Relaxed structures from a DFT study of a Ga vacancy near the interface of pseudomorphic Al0.5Ga0.5N on GaN(0001)

They can include metastable forms and reference structures, such as a clean host or a free molecule. Learned potentials proposed many of the starting structures, and made any amorphous part.

A periodic cell (Al40Ga119N160, charge +3), relaxed in r2SCAN:
319
Lattice="12.7344 0 0 0 11.0283 0 0 0 25.6158" pbc="T T T"
N 3.18 1.849 0.685
N 6.368 1.841 0.737
N 0.01 1.855 0.738
N 9.554 1.855 0.683
N 1.575 4.621 0.672
N 7.967 4.615 0.68
N 11.144 4.617 0.723
N 3.173 7.386 0.721
N 6.375 7.38 0.679
N 9.555 7.37 0.725
N 12.729 7.377 0.679
N 1.591 10.143 0.743
N 4.772 10.135 0.696
N 7.966 10.126 0.728
N 11.142 10.127 0.683
N 4.774 4.616 0.782
Ga 4.761 0.938 1.339
Ga 7.978 0.932 1.331
Ga 11.144 0.932 1.326
Ga 3.13 3.678 1.273
Ga 6.408 3.676 1.281
Ga 9.559 3.689 1.32
Ga 12.73 3.697 1.34
Ga 1.574 6.455 1.319
Ga 4.777 6.503 1.274
Ga 7.964 6.453 1.314
Ga 11.151 6.456 1.335
Ga 3.18 9.225 1.336
Ga 6.367 9.219 1.319
Ga 9.564 9.209 1.333
Ga 12.728 9.209 1.329
Ga 1.599 0.948 1.363
N 7.967 0.936 3.301
N 11.151 0.939 3.297
N 4.755 0.96 3.342
N 0 3.696 3.292
N 3.153 3.711 3.288
N 6.38 3.685 3.311
N 9.548 3.693 3.293
N 1.587 6.464 3.277
N 4.774 6.485 3.3
N 7.956 6.451 3.292
N 11.149 6.456 3.3
N 0.008 9.225 3.3
N 3.183 9.223 3.306
N 6.361 9.216 3.297
N 9.559 9.207 3.299
N 1.632 0.979 3.362
Ga 4.764 4.623 3.472
Ga 6.379 1.835 3.903
Ga -0.001 1.871 3.928
Ga 9.564 1.856 3.914
Ga 7.976 4.621 3.901
Ga 11.15 4.617 3.915
Ga 0.001 7.383 3.925
Ga 3.152 7.386 3.893
Ga 6.384 7.381 3.897
Ga 9.561 7.37 3.915
Ga 1.591 10.15 3.925
Ga 4.769 10.13 3.917
Ga 7.971 10.12 3.904
Ga 11.147 10.132 3.924
Ga 3.201 1.931 3.976
Ga 1.563 4.642 3.975
N 6.384 1.805 5.879
N 9.554 1.849 5.884
N 0.002 1.862 5.896
N 7.941 4.607 5.873
N 11.127 4.611 5.88
N 1.526 4.653 5.855
N 6.368 7.349 5.871
N 3.151 7.388 5.867
N 9.541 7.352 5.882
N 12.731 7.4 5.888
N 4.766 10.117 5.89
N 7.969 10.097 5.874
N 11.138 10.13 5.888
N 1.599 10.18 5.896
N 3.239 2.028 6.115
Ga 8.019 0.874 6.526
Ga 11.15 0.931 6.524
Ga 0.036 3.715 6.485
Ga 9.597 3.676 6.517
Ga 1.565 6.4 6.489
Ga 7.973 6.441 6.533
Ga 11.152 6.446 6.505
Ga 3.143 9.244 6.533
Ga 6.392 9.222 6.523
Ga 9.569 9.183 6.52
Ga 12.728 9.219 6.517
Ga 4.853 0.867 6.582
Ga 1.543 0.962 6.588
Ga 6.641 3.496 6.62
Ga 4.743 6.777 6.603
N 3.598 3.231 6.76
N 3.448 3.332 8.034
N 4.757 6.406 8.448
N 4.809 0.845 8.5
N 1.55 0.872 8.514
N 7.959 0.895 8.475
N 11.134 0.912 8.478
N 6.396 3.64 8.478
N 12.716 3.647 8.466
N 9.539 3.656 8.469
N 1.586 6.431 8.463
N 7.959 6.413 8.474
N 11.136 6.417 8.471
N 3.175 9.164 8.482
N 6.37 9.151 8.468
N 9.548 9.177 8.475
N 12.721 9.183 8.473
Ga 4.804 4.569 9.032
Ga 3.171 1.669 9.119
Ga 9.55 1.82 9.13
Ga 12.706 1.817 9.149
Ga 7.99 4.597 9.148
Ga 11.103 4.588 9.122
Ga 3.148 7.341 9.147
Ga 6.397 7.332 9.14
Ga 9.554 7.346 9.125
Ga 12.696 7.37 9.118
Ga 4.785 10.039 9.146
Ga 1.565 10.062 9.148
Ga 7.964 10.083 9.133
Ga 11.132 10.105 9.125
Ga 6.38 1.778 9.164
Ga 1.348 4.709 9.171
N 3.179 1.823 11.031
N 1.588 4.576 11.042
N 4.742 4.56 10.972
N 6.359 1.816 11.083
N 9.543 1.824 11.07
N 12.72 1.821 11.085
N 7.95 4.581 11.072
N 11.13 4.578 11.068
N 3.175 7.331 11.072
N 6.357 7.328 11.064
N 9.54 7.335 11.071
N 12.729 7.337 11.062
N 1.584 10.086 11.085
N 4.771 10.085 11.076
N 7.946 10.088 11.075
N 11.136 10.095 11.069
Ga 1.578 0.9 11.719
Ga 4.769 0.894 11.73
Ga 7.961 0.898 11.728
Ga 11.126 0.898 11.736
Ga 3.176 3.649 11.704
Ga 12.708 3.649 11.729
Ga 6.354 3.66 11.7
Ga 9.54 3.655 11.736
Ga 1.58 6.433 11.738
Ga 4.765 6.404 11.698
Ga 7.955 6.419 11.735
Ga 11.133 6.42 11.719
Ga 3.178 9.175 11.731
Ga 6.361 9.169 11.738
Ga 9.546 9.175 11.72
Ga 12.719 9.175 11.736
N 6.382 3.687 13.636
N 4.799 6.429 13.635
N 1.619 0.927 13.652
N 4.734 0.89 13.674
N 7.982 0.926 13.662
N 11.104 0.891 13.685
N 3.145 3.647 13.65
N 9.511 3.648 13.682
N 0.026 3.686 13.656
N 1.554 6.401 13.676
N 7.92 6.405 13.68
N 11.167 6.441 13.657
N 3.209 9.193 13.663
N 6.328 9.157 13.683
N 9.575 9.198 13.659
N 12.696 9.161 13.684
Al 3.176 1.828 14.273
Ga 6.36 1.831 14.286
Al 9.543 1.828 14.281
Ga 12.729 1.827 14.291
Al 1.586 4.583 14.274
Ga 4.767 4.583 14.288
Al 7.948 4.585 14.272
Ga 11.134 4.589 14.293
Ga 3.182 7.338 14.289
Al 6.358 7.337 14.273
Ga 9.545 7.345 14.292
Al 12.725 7.342 14.279
Ga 1.586 10.099 14.292
Al 4.769 10.097 14.279
Ga 7.954 10.098 14.295
Al 11.134 10.099 14.28
N 3.145 1.817 16.157
N 9.511 1.814 16.165
N 0.025 1.851 16.236
N 6.389 1.853 16.233
N 1.556 4.569 16.158
N 4.797 4.606 16.232
N 7.916 4.569 16.158
N 11.166 4.607 16.238
N 6.324 7.325 16.159
N 12.697 7.327 16.163
N 3.209 7.362 16.234
N 9.573 7.364 16.239
N 1.616 10.123 16.237
N 4.737 10.087 16.163
N 7.981 10.121 16.24
N 11.103 10.085 16.165
Al 1.592 0.919 16.811
Ga 4.761 0.911 16.816
Al 7.956 0.918 16.811
Ga 11.128 0.909 16.817
Al 0 3.675 16.811
Ga 3.169 3.666 16.819
Al 6.365 3.675 16.812
Ga 9.534 3.667 16.816
Ga 1.578 6.423 16.817
Al 4.774 6.43 16.813
Ga 7.942 6.422 16.815
Al 11.141 6.432 16.812
Al 3.183 9.188 16.81
Ga 6.352 9.179 16.817
Al 9.549 9.189 16.813
Ga 12.72 9.181 16.816
N 1.624 0.941 18.7
N 7.987 0.941 18.701
N 0.032 3.698 18.7
N 6.396 3.698 18.701
N 4.805 6.453 18.703
N 11.173 6.455 18.7
N 3.214 9.21 18.7
N 9.581 9.212 18.701
N 4.739 0.903 18.77
N 11.106 0.903 18.769
N 3.148 3.659 18.772
N 9.512 3.66 18.77
N 1.556 6.416 18.77
N 7.921 6.415 18.77
N 6.33 9.172 18.77
N 12.698 9.174 18.769
Ga 0.003 1.844 19.34
Al 3.175 1.838 19.342
Ga 6.37 1.845 19.343
Al 9.542 1.837 19.339
Al 1.583 4.594 19.342
Ga 4.779 4.601 19.346
Al 7.949 4.594 19.342
Ga 11.146 4.602 19.339
Ga 3.187 7.359 19.343
Al 6.357 7.351 19.342
Ga 9.554 7.359 19.339
Al 12.725 7.353 19.338
Ga 1.595 10.116 19.34
Al 4.766 10.108 19.339
Ga 7.962 10.115 19.34
Al 11.134 10.109 19.34
N 3.146 1.827 21.236
N 9.513 1.824 21.232
N 1.555 4.581 21.236
N 7.918 4.581 21.237
N 6.327 7.339 21.237
N 12.696 7.341 21.231
N 4.737 10.097 21.233
N 11.105 10.097 21.232
N 0.028 1.863 21.301
N 6.395 1.865 21.308
N 4.803 4.621 21.311
N 11.171 4.621 21.3
N 3.213 7.379 21.308
N 9.579 7.378 21.301
N 1.62 10.136 21.302
N 7.987 10.135 21.303
Al 1.591 0.93 21.865
Ga 4.763 0.921 21.863
Al 7.962 0.929 21.866
Ga 11.133 0.922 21.864
Al -0.001 3.685 21.864
Ga 3.172 3.679 21.867
Al 6.368 3.686 21.872
Ga 9.541 3.678 21.861
Ga 1.578 6.438 21.86
Al 4.776 6.444 21.871
Ga 7.949 6.437 21.861
Al 11.144 6.444 21.863
Al 3.184 9.205 21.867
Ga 6.355 9.196 21.863
Al 9.553 9.201 21.864
Ga 12.724 9.195 21.863
N 4.739 0.912 23.832
N 11.11 0.914 23.83
N 1.626 0.954 23.765
N 7.995 0.953 23.768
N 0.032 3.707 23.764
N 3.149 3.671 23.843
N 6.399 3.709 23.783
N 9.516 3.669 23.826
N 1.553 6.43 23.825
N 7.925 6.428 23.828
N 4.809 6.466 23.78
N 11.178 6.468 23.762
N 3.216 9.231 23.77
N 6.33 9.188 23.831
N 9.587 9.225 23.765
N 12.701 9.188 23.83
Al 3.177 1.844 24.387
Ga 6.37 1.843 24.377
Ga 0.005 1.853 24.387
Al 9.551 1.851 24.39
Al 1.578 4.612 24.381
Ga 4.776 4.612 24.384
Al 7.964 4.61 24.382
Ga 11.147 4.613 24.378
Ga 3.176 7.377 24.37
Al 6.371 7.371 24.381
Ga 9.559 7.37 24.378
Al 12.727 7.369 24.389
Ga 1.591 10.132 24.388
Al 4.771 10.124 24.396
Ga 7.967 10.124 24.379
Al 11.14 10.123 24.392

A periodic cell (Al40Ga119N160, charge +2, net moment 1 μB), relaxed in r2SCAN:
319
Lattice="12.7344 0 0 0 11.0283 0 0 0 25.6158" pbc="T T T"
N 6.359 1.845 0.739
N 0.004 1.858 0.737
N 3.174 1.854 0.686
N 9.546 1.858 0.683
N 1.568 4.624 0.672
N 7.957 4.617 0.679
N 11.135 4.62 0.722
N 3.169 7.391 0.721
N 6.369 7.384 0.68
N 9.547 7.373 0.725
N 12.723 7.381 0.678
N 1.586 10.149 0.743
N 4.766 10.142 0.698
N 7.959 10.129 0.729
N 11.136 10.13 0.683
N 4.766 4.62 0.778
Ga 7.97 0.936 1.339
Ga 11.136 0.936 1.332
Ga 3.122 3.681 1.287
Ga 6.397 3.68 1.291
Ga 9.549 3.692 1.327
Ga 12.721 3.7 1.344
Ga 1.569 6.459 1.324
Ga 4.77 6.505 1.282
Ga 7.956 6.455 1.323
Ga 11.145 6.459 1.34
Ga 3.174 9.23 1.345
Ga 6.359 9.223 1.327
Ga 9.557 9.212 1.339
Ga 12.723 9.215 1.335
Ga 4.75 0.945 1.355
Ga 1.595 0.954 1.376
N 7.955 0.94 3.304
N 11.139 0.943 3.297
N 3.139 3.719 3.296
N 6.365 3.688 3.311
N 9.53 3.697 3.295
N 12.718 3.7 3.288
N 1.579 6.473 3.275
N 4.766 6.49 3.3
N 7.945 6.453 3.296
N 11.14 6.461 3.3
N 0.002 9.234 3.301
N 3.176 9.231 3.309
N 6.352 9.221 3.301
N 9.55 9.21 3.301
N 1.628 0.989 3.367
N 4.739 0.971 3.351
Ga 4.751 4.628 3.492
Ga 6.367 1.837 3.921
Ga 9.553 1.86 3.925
Ga 12.724 1.876 3.936
Ga 7.959 4.623 3.919
Ga 11.135 4.62 3.923
Ga 3.144 7.392 3.903
Ga 6.374 7.387 3.91
Ga 9.551 7.372 3.923
Ga 12.728 7.391 3.933
Ga 4.761 10.14 3.934
Ga 7.962 10.125 3.915
Ga 11.139 10.136 3.933
Ga 1.585 10.161 3.94
Ga 3.189 1.947 4.023
Ga 1.543 4.651 3.985
N 1.466 4.679 5.85
N 6.375 1.804 5.885
N 9.541 1.85 5.888
N 12.72 1.863 5.893
N 7.896 4.602 5.886
N 11.089 4.615 5.878
N 3.148 7.393 5.867
N 6.355 7.352 5.879
N 9.528 7.353 5.884
N 12.717 7.418 5.887
N 4.762 10.129 5.9
N 7.961 10.1 5.88
N 11.129 10.133 5.891
N 1.598 10.2 5.904
N 3.244 2.053 6.157
Ga 8.002 0.883 6.535
Ga 11.141 0.934 6.53
Ga 0.002 3.716 6.49
Ga 9.562 3.679 6.53
Ga 1.552 6.414 6.497
Ga 7.959 6.438 6.54
Ga 11.145 6.449 6.509
Ga 6.379 9.229 6.532
Ga 9.562 9.184 6.526
Ga 12.727 9.232 6.528
Ga 3.142 9.253 6.54
Ga 4.815 0.901 6.59
Ga 1.557 1.004 6.594
Ga 6.554 3.508 6.633
Ga 4.732 6.765 6.619
N 3.616 3.306 6.803
N 3.276 3.472 8.202
N 1.572 0.881 8.521
N 4.807 0.855 8.514
N 7.963 0.893 8.483
N 11.137 0.902 8.481
N 6.39 3.636 8.499
N 12.72 3.642 8.456
N 9.546 3.658 8.477
N 1.599 6.405 8.456
N 4.766 6.391 8.461
N 7.961 6.41 8.48
N 11.141 6.416 8.468
N 3.182 9.162 8.486
N 6.37 9.15 8.476
N 9.551 9.172 8.479
N 12.732 9.17 8.48
Ga 1.587 4.549 8.986
Ga 3.19 1.722 9.13
Ga 9.557 1.82 9.129
Ga 12.716 1.821 9.136
Ga 4.772 4.533 9.056
Ga 7.989 4.59 9.148
Ga 11.146 4.582 9.113
Ga 3.147 7.328 9.137
Ga 6.393 7.324 9.141
Ga 9.562 7.338 9.123
Ga 12.731 7.328 9.108
Ga 1.574 10.071 9.142
Ga 4.784 10.051 9.147
Ga 7.967 10.079 9.134
Ga 11.143 10.093 9.124
Ga 6.38 1.777 9.169
N 1.626 4.551 10.967
N 4.762 4.558 11.004
N 3.192 1.811 11.055
N 6.369 1.811 11.094
N 9.553 1.819 11.073
N 12.73 1.813 11.078
N 7.962 4.576 11.077
N 11.145 4.573 11.064
N 0.007 7.325 11.057
N 3.185 7.324 11.068
N 6.367 7.324 11.069
N 9.549 7.33 11.072
N 1.593 10.08 11.084
N 4.779 10.078 11.083
N 7.954 10.084 11.079
N 11.146 10.088 11.071
Ga 1.588 0.895 11.711
Ga 4.776 0.888 11.733
Ga 7.97 0.895 11.726
Ga 11.141 0.895 11.728
Ga 3.181 3.647 11.703
Ga 0.017 3.659 11.68
Ga 6.365 3.657 11.704
Ga 9.559 3.653 11.727
Ga 1.591 6.387 11.688
Ga 4.773 6.399 11.697
Ga 7.964 6.413 11.731
Ga 11.147 6.412 11.706
Ga 3.183 9.164 11.723
Ga 6.368 9.164 11.735
Ga 9.556 9.17 11.716
Ga 12.732 9.16 11.724
N 0.041 3.684 13.632
N 6.394 3.682 13.646
N 4.808 6.427 13.64
N 1.627 0.921 13.653
N 4.744 0.883 13.682
N 7.992 0.921 13.665
N 11.113 0.886 13.683
N 3.155 3.641 13.659
N 9.522 3.643 13.681
N 1.562 6.388 13.652
N 7.929 6.4 13.682
N 11.174 6.436 13.651
N 3.216 9.187 13.662
N 6.337 9.153 13.686
N 9.583 9.193 13.659
N 12.704 9.154 13.68
Ga 0.004 1.829 14.274
Al 3.184 1.823 14.267
Ga 6.369 1.825 14.283
Al 9.553 1.824 14.274
Al 1.594 4.578 14.261
Ga 4.775 4.579 14.282
Al 7.959 4.58 14.268
Ga 11.151 4.582 14.274
Al 0.004 7.333 14.26
Ga 3.183 7.329 14.274
Al 6.366 7.333 14.27
Ga 9.555 7.338 14.284
Ga 1.592 10.094 14.283
Al 4.775 10.091 14.275
Ga 7.962 10.093 14.29
Al 11.144 10.094 14.271
N 0.03 1.85 16.229
N 3.151 1.813 16.157
N 6.395 1.849 16.235
N 9.517 1.811 16.163
N 1.56 4.566 16.152
N 4.803 4.603 16.233
N 7.924 4.566 16.158
N 11.174 4.603 16.229
N 6.331 7.322 16.16
N 12.705 7.322 16.153
N 3.212 7.357 16.228
N 9.58 7.36 16.236
N 1.621 10.119 16.234
N 4.742 10.082 16.163
N 7.987 10.117 16.24
N 11.11 10.081 16.161
Al 1.596 0.915 16.802
Ga 4.766 0.907 16.81
Al 7.962 0.915 16.806
Ga 11.136 0.907 16.807
Al 0.005 3.672 16.802
Ga 3.174 3.663 16.811
Al 6.37 3.672 16.807
Ga 9.543 3.665 16.808
Ga 1.584 6.419 16.808
Al 4.777 6.427 16.806
Ga 7.949 6.42 16.81
Al 11.149 6.427 16.8
Al 3.187 9.183 16.802
Ga 6.358 9.176 16.812
Al 9.555 9.185 16.806
Ga 12.726 9.176 16.806
N 1.625 0.939 18.695
N 7.991 0.939 18.699
N 0.034 3.696 18.695
N 6.399 3.696 18.699
N 4.807 6.452 18.699
N 11.177 6.453 18.693
N 3.216 9.208 18.696
N 9.584 9.21 18.698
N 4.741 0.901 18.768
N 11.109 0.901 18.765
N 3.15 3.658 18.768
N 9.516 3.658 18.766
N 1.559 6.414 18.766
N 7.924 6.414 18.768
N 6.332 9.17 18.769
N 12.701 9.171 18.764
Ga 0.006 1.843 19.334
Al 3.176 1.836 19.336
Ga 6.372 1.843 19.339
Al 9.545 1.836 19.334
Al 1.585 4.593 19.336
Ga 4.78 4.6 19.34
Al 7.952 4.593 19.337
Ga 11.149 4.6 19.333
Al 6.36 7.35 19.338
Ga 3.189 7.357 19.338
Ga 9.557 7.356 19.334
Al 12.728 7.351 19.333
Ga 1.597 10.114 19.333
Al 4.768 10.107 19.335
Ga 7.964 10.114 19.337
Al 11.137 10.108 19.334
N 3.145 1.827 21.232
N 9.513 1.824 21.229
N 1.554 4.582 21.232
N 7.918 4.581 21.233
N 6.327 7.339 21.234
N 12.695 7.341 21.227
N 4.736 10.097 21.23
N 11.105 10.097 21.228
N 0.028 1.863 21.297
N 6.394 1.865 21.305
N 4.803 4.621 21.307
N 11.17 4.621 21.297
N 3.212 7.38 21.305
N 9.579 7.378 21.297
N 1.62 10.136 21.297
N 7.986 10.135 21.301
Al 1.591 0.93 21.863
Ga 4.762 0.922 21.862
Al 7.961 0.93 21.864
Ga 11.132 0.922 21.862
Ga 3.171 3.679 21.865
Al 6.367 3.687 21.87
Ga 9.54 3.678 21.859
Al 12.733 3.685 21.863
Ga 1.577 6.438 21.858
Al 4.775 6.444 21.869
Ga 7.949 6.437 21.859
Al 11.143 6.445 21.861
Al 3.183 9.205 21.866
Ga 6.354 9.196 21.862
Al 9.553 9.201 21.863
Ga 12.723 9.195 21.862
N 4.735 0.914 23.83
N 11.106 0.916 23.828
N 1.623 0.957 23.763
N 7.99 0.955 23.767
N 0.028 3.709 23.762
N 3.144 3.673 23.84
N 6.394 3.71 23.78
N 9.512 3.671 23.824
N 1.55 6.432 23.823
N 7.921 6.43 23.826
N 4.805 6.468 23.777
N 11.174 6.47 23.76
N 3.213 9.234 23.768
N 6.326 9.19 23.83
N 9.584 9.226 23.763
N 12.698 9.19 23.827
Al 3.174 1.847 24.391
Ga 6.365 1.845 24.382
Ga 0.002 1.855 24.39
Al 9.547 1.853 24.392
Al 1.574 4.614 24.384
Ga 4.771 4.613 24.387
Al 7.958 4.612 24.384
Ga 11.142 4.615 24.38
Ga 3.173 7.379 24.373
Al 6.366 7.373 24.384
Ga 9.555 7.371 24.381
Al 12.724 7.372 24.391
Ga 1.588 10.136 24.392
Al 4.767 10.128 24.4
Ga 7.963 10.126 24.382
Al 11.137 10.125 24.394

A periodic cell (Al40Ga119N160, charge +4, net moment 1 μB), relaxed in r2SCAN:
319
Lattice="12.7344 0 0 0 11.0283 0 0 0 25.6158" pbc="T T T"
N 0.01 1.85 0.748
N 3.182 1.833 0.683
N 6.372 1.83 0.733
N 9.557 1.846 0.685
N 1.585 4.607 0.683
N 7.988 4.611 0.677
N 11.164 4.604 0.739
N 0.014 7.356 0.699
N 3.174 7.373 0.738
N 6.388 7.379 0.679
N 9.568 7.362 0.727
N 1.594 10.126 0.745
N 4.775 10.127 0.698
N 7.972 10.119 0.729
N 11.151 10.113 0.687
N 4.794 4.612 0.797
Ga 3.151 3.663 1.234
Ga 1.595 0.93 1.345
Ga 4.766 0.929 1.327
Ga 7.982 0.923 1.325
Ga 11.142 0.917 1.319
Ga 0.011 3.685 1.344
Ga 6.437 3.663 1.26
Ga 9.573 3.678 1.315
Ga 1.588 6.431 1.331
Ga 7.975 6.449 1.308
Ga 11.158 6.446 1.334
Ga 4.792 6.509 1.263
Ga 3.187 9.216 1.335
Ga 6.373 9.218 1.317
Ga 9.567 9.2 1.328
Ga 12.733 9.192 1.327
N 7.963 0.934 3.3
N 11.144 0.916 3.296
N 1.614 0.951 3.346
N 4.747 0.963 3.344
N 0.044 3.685 3.344
N 3.202 3.69 3.267
N 6.418 3.679 3.293
N 9.576 3.684 3.297
N 1.614 6.398 3.348
N 11.163 6.441 3.307
N 4.795 6.485 3.297
N 7.969 6.45 3.29
N 0.014 9.185 3.308
N 3.189 9.206 3.313
N 6.359 9.223 3.3
N 9.559 9.198 3.298
Ga 4.814 4.623 3.398
Ga 6.377 1.839 3.894
Ga 9.561 1.844 3.913
Ga 12.719 1.834 3.922
Ga 3.171 1.907 3.93
Ga 1.646 4.562 3.93
Ga 8.003 4.623 3.892
Ga 11.168 4.608 3.911
Ga 0.016 7.347 3.931
Ga 3.183 7.373 3.9
Ga 6.401 7.39 3.894
Ga 9.572 7.365 3.914
Ga 1.591 10.122 3.915
Ga 4.769 10.138 3.926
Ga 7.973 10.12 3.901
Ga 11.15 10.105 3.921
N 9.541 1.845 5.883
N 12.689 1.819 5.885
N 6.345 1.853 5.868
N 7.991 4.629 5.866
N 11.197 4.601 5.881
N 0.067 7.288 5.899
N 9.571 7.345 5.881
N 3.183 7.363 5.874
N 6.393 7.395 5.868
N 1.587 10.144 5.883
N 7.968 10.114 5.87
N 11.151 10.081 5.885
N 4.735 10.205 5.9
N 3.058 2.178 6.067
N 1.829 4.329 6.067
Ga 7.989 0.888 6.528
Ga 11.109 0.881 6.532
Ga 9.622 3.674 6.526
Ga 11.162 6.434 6.536
Ga 7.989 6.465 6.54
Ga 0.004 9.163 6.529
Ga 9.559 9.177 6.527
Ga 3.154 9.263 6.541
Ga 6.372 9.286 6.528
Ga 1.486 0.915 6.568
Ga 4.758 1.012 6.579
Ga 6.705 3.516 6.622
Ga 12.693 3.602 6.567
Ga 1.653 6.402 6.581
Ga 4.796 6.821 6.627
N 2.83 3.475 6.672
N 3.043 3.598 8.102
N 1.54 0.894 8.486
N 4.75 0.924 8.487
N 7.931 0.919 8.47
N 11.111 0.905 8.475
N 12.687 3.649 8.486
N 6.349 3.668 8.453
N 9.524 3.673 8.466
N 1.584 6.418 8.489
N 4.756 6.434 8.456
N 7.946 6.436 8.473
N 11.129 6.424 8.48
N 3.166 9.181 8.477
N 6.344 9.191 8.466
N 9.531 9.186 8.474
N 12.718 9.173 8.472
Ga 4.76 4.592 9.023
Ga 3.133 1.777 9.093
Ga 9.532 1.832 9.135
Ga 1.512 4.592 9.092
Ga 11.105 4.598 9.146
Ga 12.706 7.349 9.138
Ga 9.547 7.357 9.138
Ga 1.558 10.08 9.148
Ga 4.758 10.097 9.139
Ga 7.95 10.104 9.137
Ga 11.124 10.097 9.132
Ga 6.349 1.805 9.16
Ga 12.683 1.813 9.158
Ga 7.972 4.621 9.152
Ga 3.142 7.361 9.163
Ga 6.392 7.368 9.151
N 3.16 1.85 11.015
N 1.586 4.577 11.015
N 4.726 4.573 10.961
N 6.345 1.833 11.074
N 9.531 1.835 11.067
N 12.707 1.827 11.082
N 7.937 4.594 11.067
N 11.119 4.588 11.077
N 3.165 7.346 11.076
N 6.349 7.347 11.066
N 9.531 7.346 11.074
N 12.723 7.344 11.068
N 1.574 10.101 11.077
N 4.757 10.11 11.066
N 7.936 10.103 11.072
N 11.129 10.101 11.069
Ga 1.569 0.915 11.717
Ga 4.748 0.918 11.724
Ga 7.947 0.913 11.73
Ga 11.115 0.905 11.74
Ga 3.158 3.667 11.715
Ga 6.339 3.675 11.699
Ga 9.53 3.665 11.741
Ga 12.714 3.667 11.716
Ga 1.57 6.42 11.725
Ga 4.756 6.419 11.699
Ga 7.945 6.432 11.741
Ga 11.126 6.43 11.729
Ga 3.168 9.191 11.732
Ga 6.347 9.191 11.739
Ga 9.536 9.186 11.726
Ga 12.713 9.182 11.74
N 1.614 0.937 13.649
N 0.021 3.694 13.649
N 6.375 3.697 13.633
N 4.793 6.438 13.633
N 4.724 0.902 13.668
N 7.973 0.936 13.66
N 11.096 0.898 13.685
N 3.14 3.656 13.656
N 9.503 3.656 13.683
N 1.548 6.405 13.669
N 7.913 6.413 13.681
N 11.16 6.449 13.661
N 3.203 9.203 13.661
N 6.32 9.169 13.681
N 9.567 9.207 13.661
N 12.691 9.169 13.684
Al 3.169 1.837 14.276
Ga 6.351 1.84 14.286
Al 9.536 1.835 14.284
Ga 12.723 1.837 14.29
Al 1.579 4.591 14.276
Ga 4.761 4.592 14.292
Al 7.941 4.593 14.275
Ga 11.131 4.594 14.293
Ga 3.173 7.345 14.286
Al 6.351 7.347 14.274
Al 12.723 7.348 14.279
Ga 9.54 7.352 14.297
Ga 1.58 10.108 14.294
Al 4.761 10.108 14.279
Ga 7.947 10.107 14.297
Al 11.129 10.106 14.283
N 3.141 1.822 16.16
N 9.507 1.819 16.167
N 0.021 1.855 16.236
N 6.385 1.858 16.233
N 1.552 4.574 16.16
N 4.794 4.612 16.235
N 7.912 4.574 16.161
N 11.163 4.611 16.239
N 6.321 7.331 16.16
N 12.695 7.331 16.164
N 3.205 7.367 16.233
N 9.569 7.368 16.242
N 1.613 10.128 16.239
N 4.733 10.093 16.163
N 7.977 10.126 16.242
N 11.1 10.089 16.167
Al 1.588 0.923 16.813
Ga 4.757 0.916 16.818
Al 7.953 0.923 16.813
Ga 11.125 0.914 16.818
Ga 3.166 3.671 16.821
Al 6.361 3.679 16.814
Ga 9.532 3.672 16.817
Al 12.731 3.679 16.813
Ga 1.576 6.427 16.818
Al 4.77 6.435 16.815
Ga 7.939 6.427 16.817
Al 11.139 6.435 16.812
Al 3.18 9.193 16.811
Ga 6.348 9.184 16.817
Al 9.546 9.193 16.815
Ga 12.718 9.185 16.818
N 1.623 0.942 18.704
N 7.986 0.943 18.704
N 0.032 3.699 18.704
N 6.395 3.699 18.706
N 4.804 6.454 18.706
N 11.173 6.456 18.703
N 3.213 9.211 18.702
N 9.58 9.213 18.705
N 4.738 0.904 18.774
N 11.106 0.903 18.773
N 3.148 3.661 18.777
N 9.513 3.661 18.773
N 1.557 6.416 18.775
N 7.92 6.417 18.774
N 6.329 9.173 18.773
N 12.698 9.174 18.773
Ga 0.003 1.845 19.34
Al 3.174 1.839 19.343
Ga 6.37 1.846 19.343
Al 9.542 1.838 19.339
Al 1.583 4.595 19.343
Ga 4.778 4.603 19.346
Al 7.95 4.595 19.342
Ga 11.146 4.603 19.339
Ga 3.187 7.36 19.343
Al 6.357 7.352 19.343
Ga 9.555 7.359 19.339
Al 12.726 7.353 19.34
Ga 1.595 10.116 19.34
Al 4.765 10.109 19.339
Ga 7.961 10.116 19.339
Al 11.134 10.11 19.34
N 3.147 1.825 21.243
N 9.517 1.822 21.236
N 1.558 4.579 21.243
N 7.923 4.579 21.241
N 6.33 7.337 21.242
N 12.699 7.337 21.236
N 4.738 10.094 21.236
N 11.109 10.094 21.237
N 0.03 1.861 21.306
N 6.397 1.863 21.312
N 4.806 4.619 21.318
N 11.175 4.618 21.306
N 3.215 7.376 21.313
N 9.583 7.375 21.306
N 1.622 10.132 21.307
N 7.989 10.132 21.306
Al 1.592 0.925 21.864
Ga 4.766 0.918 21.858
Al 7.965 0.926 21.862
Ga 11.135 0.918 21.862
Al 0.002 3.681 21.864
Ga 3.175 3.677 21.866
Al 6.373 3.684 21.869
Ga 9.547 3.675 21.858
Ga 1.581 6.436 21.859
Al 4.779 6.443 21.87
Ga 7.954 6.436 21.857
Al 11.148 6.44 21.865
Al 3.186 9.201 21.866
Ga 6.358 9.195 21.859
Al 9.556 9.198 21.862
Ga 12.726 9.19 21.863
N 1.626 0.946 23.771
N 4.743 0.905 23.832
N 8 0.947 23.769
N 11.115 0.906 23.836
N 0.039 3.701 23.77
N 6.407 3.704 23.787
N 9.527 3.663 23.831
N 1.559 6.422 23.833
N 7.932 6.424 23.83
N 4.813 6.463 23.789
N 11.186 6.46 23.772
N 3.22 9.222 23.776
N 6.335 9.184 23.832
N 9.592 9.219 23.768
N 12.705 9.176 23.837
N 3.156 3.666 23.855
Ga 0.006 1.848 24.383
Al 3.182 1.833 24.377
Ga 6.375 1.834 24.366
Al 9.556 1.844 24.386
Al 1.583 4.606 24.378
Ga 4.788 4.608 24.374
Al 7.976 4.607 24.375
Ga 11.155 4.605 24.379
Al 0.002 7.359 24.394
Ga 3.178 7.37 24.37
Al 6.38 7.369 24.376
Ga 9.566 7.364 24.373
Ga 1.594 10.122 24.383
Al 4.776 10.117 24.39
Ga 7.971 10.119 24.373
Al 11.146 10.114 24.389
